Calculated properties

Compound	Symmetry	Case	Theory	Remark	Result
beta-Si3N4	P63/m	Al on Si's site next to Si on N's site, on the N site with 3 Si neighbours at a mean 1.73 Å, net spin 1 μB at charge +3 and 0 μB at charge +2, in a metastable form at charge +3	DFT-HSE06	it has rearranged away from the named sites; one charge is never the lowest (negative U); such barriers missed their lab check, and real ones can be far lower	classical barrier for hole capture at charge state +2 (configuration-coordinate diagram) 0.21 eV; hole capture barrier from Marcus theory (initial charge state +2) 0.21 eV
gaseous AlF3(thf)	-	name: trifluoro(tetrahydrofuran)aluminium	G0W0@ωB97X-D3(BJ)//ωB97X-D3(BJ)	not checked against measurements	binding energy of occupied level 14, counted from the highest, with levels of like energy grouped 18.6 eV; binding energy of occupied level 15, counted from the highest, with levels of like energy grouped 19.0 eV; binding energy of occupied level 16, counted from the highest, with levels of like energy grouped 21.2 eV; binding energy of occupied level 17, counted from the highest, with levels of like energy grouped 21.4 eV; binding energy of occupied level 18, counted from the highest, with levels of like energy grouped 25.4 eV; binding energy of occupied level 19, counted from the highest, with levels of like energy grouped 26.5 eV
indium zinc oxide (amorphous, 1 In per 1 Zn)	-	O atom (bonded to 3 In; 2.57 Å from the defect) at interstitial H (charge -1; as a hydroxyl; nearest metals In at 2.6 Å, In at 2.7 Å, In at 3.2 Å, In at 3.2 Å and In at 3.4 Å)	DFT-r2SCAN	such values missed their lab check; a learned potential made the glass; it may ionize in a larger cell; metals trap two of the electrons, and in HSE06 such forms are almost never as stable as charge +1	¹⁷O quadrupole coupling constant (C_Q) 4.95 MHz; quadrupolar asymmetry parameter η$_{Q}$ 0.46
a-Al$_{2}$O$_{3}$ on (-201)-oriented β-Ga$_{2}$O$_{3}$	-	O atom (bonded to 2 Al at 1.78 to 1.83 Å and 1 Ga at 2.17 Å; 2.5 Å from the defect's centre; 0.9 Å into the amorphous Al2O3 from the interface) at an O vacancy (charge 0; 1.0 Å into the amorphous Al2O3 from the interface) in a stack	HSE06 ΔSCF	atoms' shifts narrowly missed their lab check; one small model of the interface; the glass has partly ordered; includes this model's interface dipole	ΔE$_{B}$(O 1s) relative to the mean line in defect-free β-Ga$_{2}$O$_{3}$ -0.36 eV
indium gallium oxide (amorphous, 2 In per 1 Ga)	-	Ga atom (bonded to 4 O; 3.93 Å from the defect) at an O vacancy (charge +2; the missing O was bonded to 3 In and 1 Ga; nearest metals Ga at 1.8 Å, In at 2.1 Å, In at 2.1 Å, In at 2.6 Å and Ga at 3.8 Å)	LAK on r2SCAN geometries	such values missed their lab check; a learned potential made the glass; includes a lasting rearrangement of the glass	⁷¹Ga quadrupole coupling C_Q (eQV_zz/h) 27.2 MHz
bare ruthenium (0001) substrate	-	band of the up-and-down vibration of H bonded to three Ru (mixed with the in-plane vibration of H bonded to three Ru; 3 modes per cell) at the reacting site after the step SiH3* → SiH2* + H* (earlier: SiH4 dissociates at its bond to H), cell area 1.0 nm²	r2SCAN+rVV10	such values missed their lab check in r2SCAN+rVV10; other bonds also changed, which the equation doesn't show; the product may have lower forms	harmonic vibrational frequency (intensity-weighted average) 1300 cm⁻¹; harmonic band position after H → D exchange 922 cm⁻¹
amorphous In-Ga-Zn oxide (In:Ga:Zn = 2:3:1)	-	In atom (bonded to 5 O; to 6 O without the defect; 2.46 Å from the defect) at interstitial H (charge -1; as H on metal; nearest metals In at 1.8 Å, Ga at 1.9 Å, In at 2.5 Å, Zn at 2.6 Å and In at 3.2 Å)	LAK on r2SCAN geometries	such values missed their lab check, which had only other elements; a learned potential made the glass; usually not the lowest form at this charge	¹¹⁵In NQCC (C_Q) -66 MHz
gaseous PH(NH2)	-	name: amidohydridophosphorus	binary-encounter-Bethe (BEB) theory on G0W0 levels//ωB97X-D3(BJ)	not checked against measurements; a structure keeps a stray imaginary mode	incident electron energy at maximum ionization cross section 64 eV
B$_{2}$Ti	P6/mmm, no. 191	Cr diffusion via vacancies, substitutional on the Ti site, paired with V_Ti	PBEsol on r2SCAN geometries	-	local magnetic moment on Cr in the transition state 0 Bohr magnetons
gas-phase dissociative electron attachment e⁻ + IrCp(NCMe) → IrCp⁻ + MeCN	-	NCMe: acetonitrile	PBE0-D3(BJ)//ωB97X-D3(BJ)	not checked against measurements	thermochemical threshold at 0 K 2.04 eV
reaction MoHCp(CO)3* → MoH(cyclo[CCHCHCHCH])(CO)3* + H* on Mo(110) precovered with 9.1 CO per nm²	-	surface cell area 1.75 nm²	r2SCAN+rVV10//rev-vdW-DF2	the same calculation in rev-vdW-DF2 missed its lab check on clean surfaces' barriers; the barrier may be too high, as the path starts above the reactants' lowest state; a lower path, on which other bonds change too, may exist	activation energy (E$_{a}$) relative to the adsorbed reactant state 3.01 eV
exchange reaction WH$_{2}$Cl$_{3}$(g) + AlH$_{3}$(g) → WH$_{3}$Cl$_{2}$(g) + AlH$_{2}$Cl(g)	-	-	CCSD(T)//ωB97X-D3(BJ)	not checked against measurements; a structure keeps a stray imaginary mode; strong spin-orbit coupling is left out	ΔH$_{rxn}$ at 298 K -59.1 kJ/mol
amorphous In-Zn oxide (In:Zn = 2:1)	-	nearest metal to an H on metal at two interstitial H from a split H2 (charge 0)	LAK ΔSCF on r2SCAN geometries	not checked against measurements; a learned potential made the glass	mean Zn 2p core-level binding-energy shift over 4 Zn sites (relative to the Zn mean in the defect-free film) 0.18 eV; minimum Zn 2p core-level shift (CLS) across 4 Zn sites, referenced to the mean Zn binding energy in the defect-free film 0.05 eV; Zn 2p chemical shift with respect to the average Zn 2p binding energy in the defect-free film, highest of 4 sites where that atom is zinc 0.43 eV; dispersion (1 s.d.) of zinc 2p core-level shifts among the 4 such sites occupied by zinc 0.17 eV
an O vacancy holding one H in amorphous In-Y oxide (In:Y = 5:1)	-	-	HISS	a learned potential made the glass; not checked against measurements	std. dev. of ΔE$_{r}$ per H over sites, vacancy filled from H$_{2}$ gas, charge 0 when empty and +1 when filled, Fermi level at the conduction band minimum 0.41 eV; std. dev. of ΔE$_{r}$ per H over sites, vacancy filled from H$_{2}$ gas, charge +2 when empty and +1 when filled, Fermi level at the conduction band minimum 0.27 eV
α-cristobalite SiO$_{2}$ (101) with silanol number α$_{OH}$ = 4.9 nm⁻² (single silanols)	-	Si atom (in C5H14OSbSiTe; bonded to 3 C and Te) of the adsorbed product of the step O-Sb(OEt)2* + Te(SiMe3)2 → O-Sb(OEt)(Te(SiMe3))* + SiMe3(OEt) (earlier: Sb(OEt)3 binds at O-H and loses OEt as EtOH), coverage = 0.61/nm2	r2SCAN on r2SCAN+rVV10 geometries	the product may have lower forms; less sure, as electrons probably drifted into a level that the hole pulls down	QTAIM charge of Si in the presence of the core hole, including the hole's charge 1.36 e; gain in QTAIM electron population of the adsorbate due to the core hole (exaggerates the charge transfer) 0.08
Si-N bond-breaking reaction in wet etching of silicon nitride by aqueous F⁻ (cluster model Si(OH)$_{3}$-NHSiH$_{3}$)	-	1 M etchant, 4 more waters treated explicitly, associative channel	ωB97M-V/C-PCM//B3LYP-D4	this method missed its lab check; the change with temperature is unreliable; ωB97M-V's Si-N barriers are far below those from measured etch rates	common logarithm of the transition-state theory (TST) rate per bond per second in 1 molar etchant at 80 °C 2.8